Simulation summary

We ran DFT-r2SCAN on AgInHfS3 (space group Cmcm) and found that its E above hull is 71 meV/atom, its cohesive energy per atom is 4.48 eV/atom, its mass density is 5.91 g/cm3 and its E<sub>form</sub> (SOC) is -1.064 eV/atom.
When CuGa<sub>2</sub>Se<sub>4</sub> (space group No. 111) is calculated with DFT-r2SCAN, the magnitude of e²qQ/h at the Ga site is 3.09 MHz, the highest pure quadrupole resonance frequency of gallium is 1.56 MHz, the EFG V<sub>zz</sub> (Se) is -12.9 ×10²¹ V/m² and the (V<sub>xx</sub> − V<sub>yy</sub>)/V<sub>zz</sub> at the Se site is 0.81.
When Y<sub>3</sub>MgZn<sub>2</sub> (space group No. 123) is calculated with DFT-r2SCAN, the E<sub>f</sub> is -0.3 eV/atom.
When NiGaS2 (space group R3m) is calculated with DFT-r2SCAN, the centroid of the occupied S 3p PDOS (E<sub>F</sub> = 0) is -5.22 eV.
We ran DFT-r2SCAN on Hf<sub>2</sub>TaFe<sub>3</sub> (space group No. 123) and found that its Hf 5d contribution to N(E<sub>F</sub>) in states per eV per Hf atom is 0.32, its Ta 5d contribution to N(E<sub>F</sub>) in states per eV per Ta atom is 0.53 and its Fe 3d contribution to N(E<sub>F</sub>) in states per eV per Fe atom is 0.39.
We ran r²SCAN+rVV10 on Cs<sub>2</sub>TcP<sub>2</sub> (space group No. 72) and found that its average Cs Bader charge is 0.73 e, its average Tc Bader charge is 0.36 e and its average P Bader charge is -0.91 e.
When Sb2OS2 (space group Cmc21) is calculated with r²SCAN+rVV10 shifted to the HSE06 gap, the calculated blueshift of the absorption onset from the bandgap is 0.08 eV, the optical absorption edge at 10 μm⁻¹ (direct transitions only) is 2.31 eV, the direct contribution to the absorption coefficient at 589 nm is 4.1 per μm and the photovoltaic efficiency limit of a 0.5 μm film from direct optical transitions is 26.7 %.
When AsOF<sub>3</sub> (space group No. 1) is calculated with DFT-r2SCAN, the electronic band gap at the r2SCAN level without SOC is 4.49 eV.